First-principles data

Formula; Space group; Method; Electronic permittivity by r2SCAN
chalcopyrite ZnSiSb2; -; r²SCAN; 14.19
ordered Ge0.75Si0.25S2; Cc; r²SCAN; 4.93